transition-state theory on rev-vdW-DF2//r2SCAN+rVV10 run on a-HfO2 (6.7 OH/nm²), reaction O-H* + HfCl4 → O-HfCl3* + HCl at a full inhibitor layer of 1,2,4-triazole (bound by triazole + OH* → C2H2N3* + H2O; 4.2 per nm²), 1.19 nm² cell, gas at 10 Pa (remark: not checked against measurements; from a constrained structure, not a true saddle; one patch of a glass that a learned potential made; with estimated vibrations) finished: log10(k/s⁻¹) from the adsorbed state at 250 °C = -12.0
HSE06-D3(BJ)//r2SCAN+rVV10 run on silicon (100)-(2×1) surface in which every dimer carries one OH group and one hydrogen atom (OH always on the same side of the row), reaction O-H* + Ru(tmm)(CO)3 → O-Ru(CO)3(tmm·H)* (Ru(tmm)(CO)3 = tricarbonyl(trimethylenemethane)ruthenium), 1.18 nm² cell (remark: r2SCAN+rVV10 missed its lab check on barriers) finished: ETS − EIS, with the adsorbed state as initial state (IS) = 1.11 eV, ETS − E(separated reactants) = 0.49 eV
r2SCAN+rVV10 run on bare W(110), reaction Hf(MeCp)2Me(OMe) → Hf(MeCp)2(OMe)* + Me* (Hf(MeCp)2Me(OMe) = methoxo(methyl)bis(methylcyclopentadienyl)hafnium) at a full inhibitor layer of aniline (bound by aniline → C6H6N* + ½ H2; 2.7 per nm²), 1.48 nm² cell (remark: not checked against measurements; from a constrained structure, not a true saddle; its electronic state is in doubt) finished: ETS − E(separated reactants) = 2.39 eV, ETS − EIS, with the adsorbed state as initial state (IS) = 3.39 eV, transition-state destabilization by the inhibitor (positive if raised), inhibited minus uninhibited surface at their respective best sites = 5.47 eV
optB88-vdW//r2SCAN+rVV10 run on clean Ru(0001) surface, reaction Ru(EtCp)2 → C14H17Ru* + H* (by C-H scission; Ru(EtCp)2 = bis(ethylcyclopentadienyl)ruthenium) at a full inhibitor layer of 1-octanethiol (bound by OctSH → C8H17S* + ½ H2; 5.7 per nm²), less one molecule per cell,, 1.57 nm² cell (remark: not checked against measurements; the reference layer relaxed to a lower form) finished: reaction energy from the separated reactants to the adsorbed products = 0.63 eV